Calculated properties

At the DFT (r2SCAN) level, m-phase HfO2 with P21/c symmetry (+2% biaxial strain relative to the polar phase's (101) plane, lowest-energy orientation for this phase) (remark: not checked against measurements) shows a relative energy with respect to the ferroelectric Pca2_1 film of 14.8 meV per formula unit.

According to HSE06+rVV10 on r2SCAN+rVV10 geometries, 1H-MoSe2 monolayer, free-standing, with one top-side Se point vacancy and one Bi atom (remark: not checked against measurements; the saddle is unconfirmed) has an E_a for penetration of the sheet from above, from the landing site of 6.77 eV and a through-layer migration barrier for an atom landing on the lower face, relative to its landing site of 3.45 eV.